First-principles data

methylated a-SiO2 (SiOCH model) with 2.8 Si-CH3 and 1.4 OH per nm², reaction C5HF6O2* + H2 → Hhfac + H* at a full inhibitor layer of hexafluoroacetylacetone (enol) (bound by Hhfac + OH* → C5HO2F6* + H2O; 0.7 per nm²), 1.45 nm² cell, gas at 10 Pa by transition-state theory on ωB97M-V//r2SCAN+rVV10 (remark: r2SCAN+rVV10 missed its lab check on layers' densities and losses; one patch of a glass that a learned potential made; the slab may have a lower form) => Arrhenius activation energy E_a with the adsorbed state as initial state, T = 250 °C 1.99 eV, log10 of the forward rate constant from the adsorbed state (s⁻¹) at 250 °C -10.4, log10 of the backward rate constant (s⁻¹) at 250 °C -1.7, Arrhenius-form activation energy for release of the gaseous product from the surface at 250 °C 0.53 eV, log10 of the desorption rate constant of the gaseous product in s⁻¹ at 250 °C 12.7, log10 of the probability of reaction per gas-surface collision at 250 °C -23.0
underdense amorphous InGaZnO4 of density 5.24 g/cm³, O atom (bonded to 2 In and 1 Zn at 2.03 to 2.17 Å), defect-free, quenched sample 2 by HSE06 on r2SCAN geometries (remark: such values missed their lab check; a learned potential made the glass) => ¹⁷O NMR quadrupolar coupling parameter C_Q 4.39 MHz
gas-phase reaction Hf(CH3O)(MeCp)2(CH3) + SiH3OH → Hf(OSiH3)(CH3O)(MeCp)(CH3) + MeCpH, second reactant: a molecular model of a lone silanol, in its smallest model; surface modeled: silica; MeCpH: 1-methylcyclopentadiene by transition-state theory with Eckart tunneling on ωB97M-V//ωB97X-D3(BJ) (remark: not checked against measurements) => common logarithm of the high-pressure limiting rate coefficient in cm³ molecule⁻¹ s⁻¹ at 100 °C -22.8, common logarithm of the high-pressure limiting rate coefficient in cm³ molecule⁻¹ s⁻¹ at 200 °C -21.3, common logarithm of the high-pressure limiting rate coefficient in cm³ molecule⁻¹ s⁻¹ at 300 °C -20.3, common logarithm of the high-pressure limiting rate coefficient in cm³ molecule⁻¹ s⁻¹ at 400 °C -19.6
amorphous mixed oxide of indium, gallium and zinc in the atomic proportions 1:3:6, Zn atom (neighbours O at 1.94, 1.98, 2.09, 2.18 and 2.27 Å; nearest metal Ga at 2.94 Å; 7.83 Å from the defect) at an O vacancy holding one H (charge 0; as H on metal; the missing O was bonded to 1 Ga and 3 Zn; nearest metals Ga at 1.8 Å, Zn at 1.9 Å, Zn at 2.2 Å, Zn at 2.7 Å and Zn at 3.3 Å) by r²SCAN (remark: a learned potential made the glass; this form is never the stable one in HSE06) => integrated s spin density within the atom's PAW sphere 0.002 electrons, atomic p spin population (PAW sphere) 0.001 electrons, d spin density integrated over the atom's PAW sphere 0.001 electrons
CH⁻ formation by electron attachment to gas-phase HCO with loss of a neutral oxygen atom by PBE0-D3(BJ)//ωB97X-D3(BJ) (remark: not checked against measurements) => thermochemical threshold E_th(0 K) 6.99 eV
hydroxylated monoclinic HfO2(-111), with 2.3 terminal OH and 2.3 bridging OH per nm², O atom (in C8H8O2Ru; bonded to C) of the adsorbed product of the step Ru(chd)(CO)3 → Ru(chd)(CO)2* + CO (chd = 1,3-cyclohexadiene), coverage 0.76 per nm² by r2SCAN on r2SCAN+rVV10 geometries (remark: the product may have lower forms) => Bader charge on O in the ground state -1.16 e, Bader charge of O with the core hole (hole charge included) -0.69 e, number of electrons gained by the adsorbate on core-hole formation from Bader analysis, which overestimates the charge transfer 0.13
TiN(111), with a full layer of O in the places of the next N, and H on one O in three, carrying the product of Mo(CO)6 → Mo(CO)5* + CO, H2 adsorbed, 0.93 nm² cell by r2SCAN+rVV10 (remark: the precursor's own reaction is doubtful) => adsorption-induced change in cell dipole moment, positive with the positive end outward -0.01 e Å, adsorbate-induced work function shift 0.03 eV, ΔZPE for adsorption 0.07 eV, adsorption entropy from harmonic vibrational frequencies at 250 °C and 1 bar -80 J/(mol K)
aqueous-phase scission of the silicon–oxygen bond in Si(OH)2F-OSi(OH)3 (a molecular model for SiO2) by NH3, 3 further explicit waters, etchant at 1 mol/L, associative path by ωB97M-V/SMD//B3LYP-D4 (remark: this method missed its lab check) => Δ‡G at 25 °C (greatest increase from the reactants or any preceding local minimum) 84.4 kJ/mol, log10 of the per-bond transition state theory rate in s⁻¹ at 25 °C in 1 M etchant -2.0, log k_2 (Eyring, per bond, k_2 in M⁻¹ s⁻¹, 25 °C, infinite dilution) -2.0
niobium trialuminide (I4/mmm, tetragonal), O bound to the Al vacancy, the lowest of the inequivalent Al sites, O next to 4 Al and 1 Nb by r2SCAN+rVV10 on rescaled r2SCAN geometries (remark: not checked against measurements; includes the vacancy's move to another kind of site) => binding energy of interstitial oxygen to the vacancy excluding ZPE (positive for attraction) 0.61 eV, trapping energy of interstitial oxygen at the vacancy (positive if trapping is favourable, including r2SCAN zero-point energy) 0.60 eV
bare C54-TiSi2(001) vs. a-SiO2 (4.1 OH/nm²), initial uptake of HfCl4 after the inhibitor ethanol (100 Pa; a layer with a one-molecule gap in each cell wherever it stays), precursor at 10 Pa by transition-state theory on r2SCAN+rVV10 (no better than guessing on published processes) (remark: this method missed its lab check on sticking probabilities; first steps on ideal surfaces, not a film's selectivity; one patch of a glass that a learned potential made; the limits are for a further step that takes 1 s or no time; the slab has a lower form; this approach missed its lab check on selectivity; uptake on TiSi2(001) is rough) => lower bound on log10 of the TiSi2(001):SiO2 uptake-rate ratio at 150 °C -4.4, lower bound on log10 of the TiSi2(001):SiO2 uptake-rate ratio at 250 °C -7.0, lower bound on log10 of the TiSi2(001):SiO2 uptake-rate ratio at 350 °C -8.6, upper bound of the log10 uptake-rate ratio of TiSi2(001) to SiO2 at 150 °C 0.0, upper bound of the log10 uptake-rate ratio of TiSi2(001) to SiO2 at 250 °C 0.0, upper bound of the log10 uptake-rate ratio of TiSi2(001) to SiO2 at 350 °C 0.0
the gas-phase dissociation GeMeF⁻ → GeF⁻ + CH3 by ωB97M-V//ωB97X-D3(BJ) (remark: not checked against measurements) => dissociation energy at 0 K 2.46 eV
the reaction Ni(tmeda)(C2H5)Cl* → Ni(tmeda)Cl* + C2H5* on Al/Ni-terminated NiAl(110), tmeda: tetramethylethylenediamine by RPBE//rev-vdW-DF2 => energy barrier for the surface reaction from the adsorbed initial state 1.17 eV